First-principles data

MoO2 (space group P31m) by HSE06 => calculated min. direct gap 2.32 eV, calculated E_gap with SO coupling 2.19 eV, mass per unit volume 5.13 g/cc; vs experiment: MoO2 (monoclinic, P21/c): density 6.34 g/cm³
NaTa3Ir3CuSnGeSb2 (space group R3m, no. 160) by HSE06 => calculated min. direct gap 1.24 eV
Mg3Te2Se2 (space group P2_1/c, no. 14) by HSEsol => calculated min. direct gap 2.49 eV, calculated E_gap with SO coupling 2.14 eV, mass per unit volume 4.20 g/cc, formation energy ΔEcp relative to the most competing phases 77 meV atom⁻¹
KTlBaZn2Si2Te8 (space group P222, no. 16) by HSE06 => calculated min. direct gap 1.85 eV, calculated E_gap with SO coupling 1.62 eV, mass per unit volume 5.26 g/cc, formation energy ΔEcp relative to the most competing phases 9 meV atom⁻¹
HfO2 (space group C2/m, no. 12) by PBE0 => calculated min. direct gap 7.68 eV, calculated E_gap with SO coupling 7.35 eV, mass per unit volume 8.02 g/cc, formation energy ΔEcp relative to the most competing phases 63 meV atom⁻¹; vs experiment: HfO2 (phase not stated): smallest direct gap 5.9 eV, band gap 5.9 eV, density 10.108 g/cm³ (X-ray diffraction)
Ca2Ta2O7 (space group Fd-3m, no. 227) by HSE06 => calculated min. direct gap 3.79 eV
NaCr3Te3 (space group P6_3/m, no. 176) by r2SCAN => calculated min. direct gap 0.48 eV
CdZnInSbTe2 (space group Pmn2_1, no. 31) by HSE06 => calculated min. direct gap 1.07 eV
CuGaGe2P4 (space group Pc, no. 7) by HSE06 => calculated min. direct gap 1.50 eV
MgZn2As2 (space group P-3m1, no. 164) by HSE06 => calculated min. direct gap 1.57 eV
TiTaO3N (space group P2_12_12_1, no. 19) by r2SCANh => calculated min. direct gap 3.30 eV, calculated E_gap with SO coupling 3.26 eV, mass per unit volume 7.96 g/cc, formation energy ΔEcp relative to the most competing phases 66 meV atom⁻¹
ZnB2Se4 (space group I-4, no. 82) by r2SCAN => calculated min. direct gap 2.75 eV
LiCaCuSiS4 (space group I-4, no. 82) by r2SCAN => calculated min. direct gap 1.93 eV
CsYCoS3 (space group Cmcm, no. 63) by HSE06 => calculated min. direct gap 2.58 eV
Ni7O8 (space group Fm-3m, no. 225) by r2SCANh => calculated min. direct gap 2.30 eV, mass per unit volume 6.36 g/cc, formation energy ΔEcp relative to the most competing phases -18 meV atom⁻¹
wollastonite (CaSiO3) (space group P-1) by HSE06 => calculated min. direct gap 6.83 eV